Calculated properties

Formula; Symmetry; Method; Result
LaMg4In2; P42/mnm; DFT (r2SCAN); bulk resistivity times mean free path along the axis where the product is largest 20.6 ×10⁻¹⁶ Ω m²
Ca₈Cu₂Ga; Cm, #8; DFT (r2SCAN); bulk resistivity times mean free path along the axis where the product is largest 39.8 ×10⁻¹⁶ Ω m²
Hf₄AlC₂; Cmcm, #63; DFT (r2SCAN); bulk resistivity times mean free path along the axis where the product is largest 26.6 ×10⁻¹⁶ Ω m²
Mg₂Ag₂Bi; P4/mbm, #127; DFT (r2SCAN); bulk resistivity times mean free path along the axis where the product is largest 11.7 ×10⁻¹⁶ Ω m²
Sc₂CoAl₄Si₂; I4/mmm, #139; DFT (r2SCAN); bulk resistivity times mean free path along the axis where the product is largest 63.7 ×10⁻¹⁶ Ω m²
SrCa5Mg3; P63/mcm; DFT (r2SCAN); bulk resistivity times mean free path along the axis where the product is largest 26.4 ×10⁻¹⁶ Ω m²
Y₃Ir₂PtZn₃; P6̄2m, #189; DFT (r2SCAN); bulk resistivity times mean free path along the axis where the product is largest 21.3 ×10⁻¹⁶ Ω m²
Hf2CSb; R-3m; DFT (r2SCAN); bulk resistivity times mean free path along the axis where the product is largest 32.2 ×10⁻¹⁶ Ω m²
Cu₃Ag; C2/c, #15; DFT (r2SCAN); bulk resistivity times mean free path along the axis where the product is largest 8.93 ×10⁻¹⁶ Ω m²
NaCaPt₂P₂; Pmc2₁, #26; DFT (r2SCAN); bulk resistivity times mean free path along the axis where the product is largest 35.9 ×10⁻¹⁶ Ω m²
BiZr₄N₂S; P6̄m2, #187; DFT (r2SCAN); bulk resistivity times mean free path along the axis where the product is largest 25.6 ×10⁻¹⁶ Ω m²
Rh₅PdIn₆; Cmmm, #65; DFT (r2SCAN); bulk resistivity times mean free path along the axis where the product is largest 18.8 ×10⁻¹⁶ Ω m²
MgZn₄Al; Immm, #71; DFT (r2SCAN); bulk resistivity times mean free path along the axis where the product is largest 9.17 ×10⁻¹⁶ Ω m²
BaRh₂InGa; P4/nmm, #129; DFT (r2SCAN); bulk resistivity times mean free path along the axis where the product is largest 48.5 ×10⁻¹⁶ Ω m²
Rh₃PdSn₄; Pm, #6; DFT (r2SCAN); bulk resistivity times mean free path along the axis where the product is largest 30.0 ×10⁻¹⁶ Ω m²
LaMg3Al8; P3m1; DFT (r2SCAN); bulk resistivity times mean free path along the axis where the product is largest 29.3 ×10⁻¹⁶ Ω m²
NbPd₉Sn₂; P4/mmm, #123; DFT (r2SCAN); bulk resistivity times mean free path along the axis where the product is largest 48.4 ×10⁻¹⁶ Ω m²
NiAs; P6̄m2, #187; DFT (r2SCAN); bulk resistivity times mean free path along the axis where the product is largest 10.1 ×10⁻¹⁶ Ω m²
NbV₂Ga₂; P4/mbm, #127; DFT (r2SCAN); bulk resistivity times mean free path along the axis where the product is largest 31.7 ×10⁻¹⁶ Ω m²
Sr₂Zn₃Sn₅; Ibam, #72; DFT (r2SCAN); bulk resistivity times mean free path along the axis where the product is largest 76.4 ×10⁻¹⁶ Ω m²
TaNbCSe₂; P3m1, #156; r2SCAN+rVV10; bulk resistivity times mean free path along the axis where the product is largest 451 ×10⁻¹⁶ Ω m²
Y7Ni16; I-42m; DFT (r2SCAN); "bulk resistivity times mean free path along the axis where the product is largest 36.5 ×10⁻¹⁶ Ω m²; transport spin polarization -11 %"
ZrNbMo; I4mm, #107; DFT (r2SCAN); bulk resistivity times mean free path along the axis where the product is largest 13.7 ×10⁻¹⁶ Ω m²
Cs2Tl3OsO6; C2/m; DFT (r2SCAN); "bulk resistivity times mean free path along the axis where the product is largest 274 ×10⁻¹⁶ Ω m²; transport spin polarization 100 %"